| Compound | Space group | Theory | Small-sphere absorption in water over the 400–700 nm range [μm²/μm³] | Small-sphere absorption in water over the 700–1350 nm range [μm²/μm³] |
|---|---|---|---|---|
| SnY5S5 | C2/m | r²SCAN+rVV10 | 13 | 8.7 |
| Sn3CoSr | I4mm | DFT (r2SCAN) | 15 | 4.5 |
| ZnNi5Sc4 | P4/mmm | DFT (r2SCAN) | 19 | 8.2 |
| Ir9V2Ti | P4/mmm | DFT (r2SCAN) | 6.0 | 2.4 |
| Zn2RhLa5 | Pbam | DFT (r2SCAN) | 21 | 4.7 |
| Al3PtSc2 | P6_3/mmc | DFT (r2SCAN) | 17 | 5.3 |
| Ga2In2Mg | P4/mbm | DFT (r2SCAN) | 4.9 | 1.4 |
| Cd2PtNa | Fm-3m | DFT (r2SCAN) | 26 | 2.5 |
| SnAuNi | Pnma | DFT (r2SCAN) | 16 | 5.3 |
| Ta6C3N | R3 | DFT (r2SCAN) | 13 | 4.2 |
| Sc3SiC | P4/mbm | DFT (r2SCAN) | 12 | 4.2 |
| Mo3TiN4 | Pm-3m | DFT (r2SCAN) | 19 | 2.4 |
| AgCu7 | P-1 | DFT (r2SCAN) | 29 | 1.0 |
| Ca2ZnAl7 | P-4m2 | DFT (r2SCAN) | 7.9 | 4.7 |
| Zr2Fe3Ru | P63/mmc | DFT (r2SCAN) | 11 | 3.6 |
| PdNiY3 | C2/m | DFT (r2SCAN) | 21 | 5.8 |
| Pd9ScCa2 | P4/mmm | DFT (r2SCAN) | 15 | 6.2 |
| NiRhB | F-43m | DFT (r2SCAN) | 20 | 5.0 |
| ZnCu3Y4 | Pmmm | DFT (r2SCAN) | 26 | 8.1 |
| La3AgAl3 | C2/m | DFT (r2SCAN) | 17 | 4.8 |
| Y6Ge3SeS2 | C2/m | DFT (r2SCAN) | 16 | 6.9 |
| InFeV6 | Pm-3 | DFT (r2SCAN) | 12 | 3.0 |
| In3SrBa5 | P6_3/mcm | DFT (r2SCAN) | 25 | 7.2 |
| Mg5BaSi2 | Immm | DFT (r2SCAN) | 11 | 4.0 |
| GaAu3La2Ge4 | P-4m2 | DFT (r2SCAN) | 14 | 4.7 |
| AuCoSb2 | P-3m1 | DFT (r2SCAN) | 13 | 4.8 |
| Pt4La2B | P2_1/m | DFT (r2SCAN) | 15 | 4.9 |
| Ir2NiSe4 | Fd-3m | DFT (r2SCAN) | 14 | 8.5 |
| Ga2Co3Fe3 | Pmmm | DFT (r2SCAN) | 15 | 5.3 |
| ZnYSi | P-6m2 | DFT (r2SCAN) | 15 | 5.9 |
| Bi2AuAgSr2 | P-6m2 | r²SCAN+rVV10 | 13 | 2.1 |
| AgSrBaGe3 | Fmmm | DFT (r2SCAN) | 12 | 5.6 |